Computed values

Crystal	Space group	Case	Method	Remark	Density of states within about 0.2 eV of the Fermi level [states/eV per atom]
rhombohedral Tl4AsF	R-3m	uniaxially strained by +3% along [11-20], zero transverse strain	DFT-PBE	doubtful	0.387
Ni4Ti3Al	Im-3m	-	DFT (LDA)	-	1.185